| formula | space group | case | functional | remark | E_surf [J/m²] |
|---|---|---|---|---|---|
| tetragonal Y4SiSe3 | I4/mmm | (100) facet, 5.7 Å slab | SG4 | doubtful: it includes the strain energy of another functional's geometry | 0.71 |
| ZnInAsSe | R3m | (11-20) surface, 16.7 Å film | HSE | - | 0.41 |
| Sc4Pd2AuIn | R-3m | (11-20) surface, 7.1 Å film | r²SCAN | - | 1.19 |
| tetragonal Sr4Mg5La | P4/mmm | (110) facet, 8.6 Å slab | HSE12s | doubtful: it includes the strain energy of another functional's geometry | 0.54 |
| rhombohedral In5NAs3Sb | R3m | (11-20) facet, 6.3 Å slab | HSE | doubtful: it includes the strain energy of another functional's geometry | 0.39 |
| cubic ThSe | Pm-3m | (110) facet, 10.2 Å slab | PET-MAD-S 1.6 (machine-learned potential) | - | 0.78 |
| tetragonal CrIr5 | P4/mmm | (110) facet, 7.6 Å slab | r²SCAN+rVV10 | - | 3.44 |
| orthorhombic ScZr2Bi | Cmcm | (001) facet, 6.4 Å slab | r²SCAN | - | 1.42 |